Computed values

When NaCdPTe4 [I-4] is calculated with r2SCAN, the lowest zone-center optical phonon frequency (negative if imaginary) is 15.56 cm-1, the mean electronic dielectric constant ε∞ is 6.091 and the polarization-averaged long-wavelength refractive index is 2.468. We ran PBEsol on Ca3PBr3 [Pm-3m] (-0.5% uniaxial strain along [001]) and found that its lowest zone-center optical phonon frequency (negative if imaginary) is 36.42 cm-1, its mean electronic dielectric constant ε∞ is 5.206 and its polarization-averaged long-wavelength refractive index is 2.282. We ran r2SCAN on CdAl3N [Pm-3m] (on the lattice of CdSc3N) and found that its lowest zone-center optical phonon frequency (negative if imaginary) is -255.6 cm-1. We ran SevenNet-l3i5 (machine-learned potential) on ScAgCuMg [F-43m] and found that its lowest zone-center optical phonon frequency (negative if imaginary) is 86.79 cm-1. When CsMgSb [P4/nmm] is calculated with PBEsol, the lowest zone-center optical phonon frequency (negative if imaginary) is 52.22 cm-1. When α-diarsenic tritelluride is calculated with PET-MAD-S 1.6+D3(BJ) (machine-learned potential), the lowest zone-center optical phonon frequency (negative if imaginary) is 36.45 cm-1. When MgCdSn₂Sb₄ [I-4] is calculated with r2SCAN, the lowest zone-center optical phonon frequency (negative if imaginary) is 40.11 cm-1. When Ag₂SnTe₃ [Cmc2₁] is calculated with PET-OMat-S (machine-learned potential), the lowest zone-center optical phonon frequency (negative if imaginary) is 19.15 cm-1, the lattice thermal conductivity (κxx + κyy + κzz)/3 at 300 K is 0.911 W/(m·K) and the directionally averaged lattice thermal conductivity at 300 K without isotope scattering is 0.913 W/(m·K). We ran PBE0+SOC on BaO₃ [Aea2] (external pressure of 10 GPa) and found that its lowest zone-center optical phonon frequency (negative if imaginary) is -52.52 cm-1. We ran r2SCAN+D3(BJ) on Zn₂Al₂O₅ [Ima2] and found that its lowest zone-center optical phonon frequency (negative if imaginary) is -95.59 cm-1, its mean electronic dielectric constant ε∞ is 3.618 and its polarization-averaged long-wavelength refractive index is 1.902. We ran PET-OMat-S (machine-learned potential) on lanthanum orthotantalate [I4₁/amd] and found that its lowest zone-center optical phonon frequency (negative if imaginary) is 87.52 cm-1. We ran PET-OMAD-S (machine-learned potential) on Y₂ScSi₆ [P6/mmm] and found that its lowest zone-center optical phonon frequency (negative if imaginary) is -61.08 cm-1.